Simulation summary

We ran PBEsol on a neutral F interstitial defect in tetragonal C1 Si9 (space group #82) (30-atom cell, Si-rich) and found that its formation enthalpy is -1.65 eV.
We ran PBEsol on a neutral Mg vacancy in MgV2HfO6 (space group R3) (40-atom cell, from the pure elements) and found that its formation enthalpy is 2.80 eV.
When a neutral Co vacancy defect in orthorhombic Ca2 Co1 Cu1 N2 (space group #47) (24-atom cell, from the pure elements) is calculated with TM (remark: doubtful: it includes the strain energy of another functional's geometry), the formation enthalpy is 1.60 eV.
We ran r2SCAN on a neutral O vacancy defect (next to 2 O, 1 Ru and 2 W) in orthorhombic O5 Ru1 W1 (space group #51) (28-atom cell, from the pure elements) and found that its formation enthalpy is 3.80 eV.
When a neutral He interstitial defect in tetragonal Ag2 Cu1 (space group #123) (24-atom cell, Ag-rich) is calculated with HSE06 (remark: doubtful: it includes the strain energy of another functional's geometry), the formation enthalpy is 3.16 eV.
When a neutral Fe-on-Co antisite defect in cubic Co4 Fe1 Ta1 (space group #216) (24-atom cell, from the pure elements) is calculated with r2SCAN (remark: doubtful), the formation enthalpy is -0.07 eV.
When a neutral B vacancy defect in tetragonal B1 Ni1 Rh2 Sc1 (space group #123) (30-atom cell, from the pure elements) is calculated with r2SCAN, the formation enthalpy is 1.23 eV.
We ran vdW-DF2 on a neutral La vacancy defect in tetragonal Ge1 La1 N1 Ni1 (space group #129) (32-atom cell, from the pure elements) (remark: doubtful: it includes the strain energy of another functional's geometry) and found that its formation enthalpy is 3.57 eV.
We ran MEAM (force field) on a neutral Fe vacancy (14-fold site) in A15 Fe (space group Pm-3n) (32-atom cell, from the pure elements) and found that its formation enthalpy is 2.01 eV.
We ran MS-B86bl on a neutral Li interstitial in orthorhombic As1 H1 Li2 Sr1 (space group #63) (40-atom cell, from the pure elements) (remark: doubtful: it includes the strain energy of another functional's geometry) and found that its formation enthalpy is 2.05 eV.
When a neutral Al-on-Sb antisite defect in trigonal Al1 In1 P1 Sb1 (space group #156) (36-atom cell, from the pure elements) is calculated with r2SCAN, the formation enthalpy is 1.14 eV.
When a neutral La interstitial in tetragonal Ge2 La2 Mg1 (space group #127) (30-atom cell, from the pure elements) is calculated with MS2 (remark: doubtful: it includes the strain energy of another functional's geometry), the formation enthalpy is 2.28 eV.
We ran r2SCAN on a neutral Ta-on-Mo antisite defect (next to 3 Mo, 2 Ta and 3 W) in monoclinic Mo4 Ta4 W3 (space group #12) (44-atom cell, from the pure elements) and found that its formation enthalpy is -0.09 eV.
When a neutral Co vacancy in Rh3Co (space group P63/mmc) (24-atom cell, Co-rich) is calculated with PET-OMat-S (machine-learned potential), the formation enthalpy is 1.45 eV.
We ran HSE06 on a neutral Hf-on-In antisite defect in hexagonal Hf4 In1 Mg1 N2 (space group #187) (32-atom cell, from the pure elements) (remark: doubtful: it includes the strain energy of another functional's geometry) and found that its formation enthalpy is 0.86 eV.
We ran PBEsol on a neutral N vacancy defect (4-fold site) in orthorhombic Hf2 N3 Sr1 (space group #71) (30-atom cell, from the pure elements) and found that its formation enthalpy is 3.98 eV.
We ran PBEsol on a neutral Nb vacancy defect in tetragonal Co2 Ir1 Nb1 (space group #123) (32-atom cell, from the pure elements) and found that its formation enthalpy is 4.39 eV.
When a neutral Zn vacancy defect (site 3 of 3) in monoclinic In1 Zn12 (space group #12) (26-atom cell, In-rich) is calculated with r2SCAN, the formation enthalpy is 0.13 eV.
When a neutral Cu-on-Al antisite defect in monoclinic Al2 Cu1 Zr1 (space group #12) (36-atom cell, from the pure elements) is calculated with HSE06 (remark: doubtful: it includes the strain energy of another functional's geometry), the formation enthalpy is 0.61 eV.
When a neutral Pb-on-Zn antisite defect in monoclinic Pb3 S5 Zn2 (space group #12) (30-atom cell, from the pure elements) is calculated with r2SCAN+rVV10 (remark: doubtful: it includes the strain energy of another functional's geometry), the formation enthalpy is -0.05 eV.
We ran PBEsol+D3 on a neutral P-on-As antisite defect in orthorhombic Al3 As1 P1 Sb1 (space group #21) (72-atom cell, from the pure elements) (remark: doubtful: it includes the strain energy of another functional's geometry) and found that its formation enthalpy is -0.13 eV.
When a neutral Ni-on-S antisite defect in orthorhombic Ni1 O4 S1 (space group #63) (36-atom cell, from the pure elements) is calculated with PBEsol (remark: not the ground state), the formation enthalpy is 5.01 eV.
We ran r2SCAN on a neutral Sn vacancy defect (site 1 of 4) in monoclinic Si2 Sn1 (space group #6) (24-atom cell, Sn-rich) and found that its formation enthalpy is 2.12 eV.
We ran r2SCAN on a neutral Bi vacancy defect (site 2 of 4) in tetragonal Ag3 Bi8 Ca4 (space group #115) (30-atom cell, from the pure elements) (remark: doubtful: it includes the strain energy of another functional's geometry) and found that its formation enthalpy is -0.02 eV.